DFT results

DFT (r2SCAN) predicts that Au5GeBi2 (Cm) has a volume-normalised absorption cross-section of a small spherical particle in water over 400–700 nm of 12 μm²/μm³ and a volume-normalised absorption cross-section of a small spherical particle in water over 700–1350 nm of 3.4 μm²/μm³.
DFT (r2SCAN) predicts that GaZr4Si (P4/mcc) has a volume-normalised absorption cross-section of a small spherical particle in water over 400–700 nm of 16 μm²/μm³ and a volume-normalised absorption cross-section of a small spherical particle in water over 700–1350 nm of 5.8 μm²/μm³.
r²SCAN+rVV10 gives Bi2La4N2Se (C2/m) a volume-normalised absorption cross-section of a small spherical particle in water over 400–700 nm of 6.9 μm²/μm³ and a volume-normalised absorption cross-section of a small spherical particle in water over 700–1350 nm of 5.0 μm²/μm³.
DFT (r2SCAN) predicts that LaSiP (Cmcm) has a volume-normalised absorption cross-section of a small spherical particle in water over 400–700 nm of 14 μm²/μm³ and a volume-normalised absorption cross-section of a small spherical particle in water over 700–1350 nm of 8.2 μm²/μm³.
r²SCAN+rVV10 gives Au2SrAs4 (Fddd) a volume-normalised absorption cross-section of a small spherical particle in water over 400–700 nm of 6.7 μm²/μm³ and a volume-normalised absorption cross-section of a small spherical particle in water over 700–1350 nm of 1.0 μm²/μm³.
DFT (r2SCAN) gives Bi2Pd9Sc (P4/mmm) a volume-normalised absorption cross-section of a small spherical particle in water over 400–700 nm of 12 μm²/μm³ and a volume-normalised absorption cross-section of a small spherical particle in water over 700–1350 nm of 3.8 μm²/μm³.
DFT (r2SCAN) gives SnY3B (Pm-3m) a volume-normalised absorption cross-section of a small spherical particle in water over 400–700 nm of 12 μm²/μm³ and a volume-normalised absorption cross-section of a small spherical particle in water over 700–1350 nm of 5.1 μm²/μm³.
DFT (r2SCAN) predicts that Zn2Pd2La3Si4 (Immm) has a volume-normalised absorption cross-section of a small spherical particle in water over 400–700 nm of 14 μm²/μm³ and a volume-normalised absorption cross-section of a small spherical particle in water over 700–1350 nm of 6.6 μm²/μm³.
DFT (r2SCAN) predicts that Ni3Bi2S2 (R-3m) has a volume-normalised absorption cross-section of a small spherical particle in water over 400–700 nm of 15 μm²/μm³ and a volume-normalised absorption cross-section of a small spherical particle in water over 700–1350 nm of 5.7 μm²/μm³.
DFT (r2SCAN) predicts that Ag2Pd2Mg (C2/m) has a volume-normalised absorption cross-section of a small spherical particle in water over 400–700 nm of 26 μm²/μm³ and a volume-normalised absorption cross-section of a small spherical particle in water over 700–1350 nm of 5.6 μm²/μm³.
DFT (r2SCAN) gives γ-Zn11Pt2 a volume-normalised absorption cross-section of a small spherical particle in water over 400–700 nm of 8.9 μm²/μm³ and a volume-normalised absorption cross-section of a small spherical particle in water over 700–1350 nm of 2.9 μm²/μm³.
DFT (r2SCAN) gives CaLa3Sn12 (P4/mmm) a volume-normalised absorption cross-section of a small spherical particle in water over 400–700 nm of 13 μm²/μm³ and a volume-normalised absorption cross-section of a small spherical particle in water over 700–1350 nm of 2.4 μm²/μm³.
DFT (r2SCAN) predicts that GaZnRhBa (R3m) has a volume-normalised absorption cross-section of a small spherical particle in water over 400–700 nm of 29 μm²/μm³ and a volume-normalised absorption cross-section of a small spherical particle in water over 700–1350 nm of 5.8 μm²/μm³.
DFT (r2SCAN) predicts that PdNiBaAs2 (I-4m2) has a volume-normalised absorption cross-section of a small spherical particle in water over 400–700 nm of 23 μm²/μm³ and a volume-normalised absorption cross-section of a small spherical particle in water over 700–1350 nm of 12 μm²/μm³.
DFT (r2SCAN) gives Ga4Pt2MgY (Amm2) a volume-normalised absorption cross-section of a small spherical particle in water over 400–700 nm of 17 μm²/μm³ and a volume-normalised absorption cross-section of a small spherical particle in water over 700–1350 nm of 5.4 μm²/μm³.
DFT (r2SCAN) predicts that AlPtPdNb (P4mm) has a volume-normalised absorption cross-section of a small spherical particle in water over 400–700 nm of 17 μm²/μm³ and a volume-normalised absorption cross-section of a small spherical particle in water over 700–1350 nm of 5.5 μm²/μm³.